Calculated properties

Compound, Symmetry, Case, Method, Average DOS within approximately ±0.4 eV of the Fermi level [states/eV per atom]
hexagonal ordered Ta0.4Nb0.6N, "P-6m2, no. 187", "neutral vacancy on the Nb sublattice (site 2 of 2), 40-atom simulation cell", AM05, 0.226
trigonal platinum dibismuthide, "P31m, no. 157", -, r²SCAN, 0.394